Computed values

crystal, system, theory, remark, result
InGaZnO4 (amorphous), "Zn atom (bonded to 4 O; 3.15 Å from the defect) at an O vacancy (charge +2; the missing O was bonded to 2 In, 1 Ga and 1 Zn; nearest metals Ga at 2.1 Å, In at 2.4 Å, Zn at 2.6 Å, In at 2.8 Å and Zn at 3.2 Å)", LAK on r2SCAN geometries, such values missed their lab check; a learned potential made the glass; includes a lasting rearrangement of the glass, ⁶⁷Zn quadrupole coupling C_Q (eQV_zz/h) 26.5 MHz
gaseous SiHFBr, name: bromofluorosilyl radical, ωB97M-V//ωB97X-D3(BJ), -, energy change on structural relaxation of the cation after vertical ionization -1.17 eV; energy of the optimised anion relative to the vertically formed anion -0.82 eV